Simulation summary

According to r2SCAN, MAX-phase niobium gallium carbide (0001) has a γ_surf of 2.4 J/m2.
According to r2SCAN, Cd24HgMg7Te32 (100) in Fmm2, no. 42 has a γ_surf of 0.3 J/m2.
At the r2SCAN level, the (012) surface of Ti3Nb2Mo in P21/m shows a γ_surf of 2.3 J/m2.
At the r2SCAN level, thiospinel magnesium thiochromite (100) (remark: may be polar) shows a γ_surf of 0.9 J/m2.